AgCuScY (F-43m) (in the YScAuAg lattice) was studied in rSCAN, where its density of states within about 0.2 eV of the Fermi level equals 0.648 states/eV per atom and its mean Fermi velocity equals 4.881 10⁵ m/s.

TeSe$_2$ (C2/m) was studied in optB86b-vdW (remark: doubtful: it relaxed to a cell whose proportions differ from the given one's by over 8%), where its calculated smallest direct gap equals 0.194 eV.

Within GGA-PBEsol, InScN$_2$ (R-3m) is found to have a lattice constant a of 3.246 Å, a lattice constant c of 15.54 Å, a density of 6.597 g/cm³, a mean distance to the nearest neighbour of 2.260 Å, a shortest distance from N to its first shell of neighbours of 2.241 Å and a longest distance from N to its first shell of neighbours of 2.317 Å.

Within GGA-PBEsol, chromium diboride (CrB$_2$) (R-3m) (remark: without LO-TO splitting) is found to have a highest zone-center phonon frequency of 1061 cm-1.